DFT results

| crystal | space group | system | functional | remark | result |
|---|---|---|---|---|---|
| alpha-aluminum oxide | R3̄c | complex of a Zr substitutional on Al and a Zr substitutional on Al, charge +1, spin 1/2, about D3 symmetry, nucleus: O with 3 Al at 1.85 to 2.00 Å and 1 Zr at 2.02 Å, 2.02 Å from the atom with the most spin, mean of 6 alike | HSE06 | - | isotropic hyperfine parameter a for ¹⁷O -2.03 MHz; A_dip(¹⁷O) (A∥ = A_iso + 2A_dip) -2.04 MHz; net spin within the atom's Voronoi cell 0.017 electrons; PAW-sphere p spin population of the atom 0.005 electrons |
| monoclinic hafnia | - | complex of a Lu substitutional on Hf and an Y substitutional on Hf, charge -1, spin 1/2, about C1 symmetry, nucleus: O with 2 Hf at 1.99 to 2.11 Å and 1 Y at 2.17 Å, 2.92 Å from the atom with the most spin | PBEsol on HSE06 geometries | this charge is never the stable one | isotropic hyperfine parameter a for ¹⁷O -4.30 MHz; A_dip(¹⁷O) (A∥ = A_iso + 2A_dip) -7.41 MHz; eQV_zz/h at the ¹⁷O nucleus -1.13 MHz; net spin within the atom's Voronoi cell 0.048 electrons |